r²SCAN+rVV10 predicts that Tl₅Se₂I (#140) has a density-of-states mass of the electrons of 0.55 mₑ, an electron mass in the lightest direction of 0.33 mₑ, an electron mass in the heaviest direction of 0.34 mₑ, an electrons' distance to the next band at their edge of 0.11 eV, a density-of-states mass of the holes of 0.50 mₑ and a hole mass in the lightest direction of 0.23 mₑ.
r2SCAN predicts that YC (#62) has a net magnetic moment of 0.00 μB/atom.
r2SCAN gives PbHgSeCl₂ (#63) a static dielectric constant of 29.7.
r²SCAN+rVV10 gives Mg₃NbON₃ (#8) a net magnetic moment of 0.00 μB/atom.